First-principles data

[GGA-PBEsol] MgV2O6 (C2/m), Se substituting for V, 1 in 6: net magnetic moment of the simulation cell (spin only) = 1 μB, maximum site-projected spin moment = 0.113 μB
[vdW-DF2] BaVSnF6 (P1), neutral Sn interstitial, 27-atom cell: net magnetic moment of the simulation cell (spin only) = 8.998 μB, maximum site-projected spin moment = 2.455 μB
[r2SCAN+D3(BJ)] TeI4 (P-1), neutral I vacancy (site 3 of 4), 30-atom cell: net magnetic moment of the simulation cell (spin only) = 1.001 μB, maximum site-projected spin moment = 0.301 μB
[GGA-PBEsol] MgHfTi2O7 (C2), neutral Li interstitial, 33-atom cell: net magnetic moment of the simulation cell (spin only) = 1 μB, maximum site-projected spin moment = 0.281 μB
[GGA-PBEsol] In5Ga2P4As3 (Cm), O substituting for P (site 3 of 4), 1 in 12 (remark: doubtful: the moment doesn't fit the electron count, so bands are partly filled on this k-mesh): net magnetic moment of the simulation cell (spin only) = 0.750 μB, maximum site-projected spin moment = 0.041 μB
[GGA-PBEsol] GeSi5 (#187), substitutional gallium on the silicon site (Ga_{Si}) (site 2 of 5), 1 out of 40 (remark: doubtful: the moment doesn't fit the electron count, so bands are partly filled on this k-mesh): net magnetic moment of the simulation cell (spin only) = 0.555 μB, maximum site-projected spin moment = 0.042 μB
[r²SCAN] ZrS2Br2, Sb substituting for S (site 1 of 2) in a sheet, 25% Sb: net magnetic moment of the simulation cell (spin only) = 1 μB, maximum site-projected spin moment = 0.175 μB
[GGA-PBEsol] ThCdNAs (#166), neutral arsenic monovacancy (V_{As}), 32-site supercell (remark: doubtful): net magnetic moment of the simulation cell (spin only) = 0.394 μB, maximum site-projected spin moment = 0.031 μB